DFT results

Compound & Space group & System & Theory & Remark & Result \\
\hline
InAs & P6$_{3}$mc, No. 186 & 1/3[$\bar{1}$2$\bar{1}$0](10$\bar{1}$0) slip, cut through the narrow interlayer gap, 1.24 Å wide & LDA on r2SCAN geometries & not checked against measurements & unstable SFE with out-of-plane relaxation only 1557 mJ/m² \\
CH$_{3}$C adsorbed on Pt(111) & - & 1.29 nm² of surface per periodic cell & rev-vdW-DF2 & - & eΦ at an adsorbate coverage of 0.8 per nm² 5.48 eV; average Bader charge per adsorbate at a coverage of 0.8 nm⁻² -0.03 e; eΦ at an adsorbate coverage of 3.1 per nm² 4.47 eV; average Bader charge per adsorbate at a coverage of 3.1 nm⁻² -0.07 e; eΦ at an adsorbate coverage of 4.7 per nm² 4.00 eV; average Bader charge per adsorbate at a coverage of 4.7 nm⁻² -0.09 e \\
HfO$_{2}$/GaAs(110) & - & Hf atom (bonded to 6 O at 1.99 to 2.36 Å; 2.2 Å into the amorphous HfO2 from the interface) in a stack & PBEsol ΔSCF on HSE06 geometries & atoms' shifts narrowly missed their lab check; one small model of the interface; the frozen core made Hf's shifts 21% too large in test molecules & hafnium 4f binding energy minus its average over the interior of the amorphous HfO$_{2}$ layer 0.00 eV; Hf 4f XPS shift (initial-state part, referenced to the average peak position inside the amorphous HfO$_{2}$ film) 0.20 eV; screening contribution to the Hf 4f binding energy shift relative to the average in the amorphous HfO$_{2}$ interior -0.20 eV \\
amorphous In-Zn oxide (In:Zn = 5:1) & - & - & DFT-r2SCAN & a learned potential made the glass & proportion of O atoms with CN = 3 27 %; proportion of O atoms with CN = 4 71 %; proportion of O atoms with CN = 5 2 % \\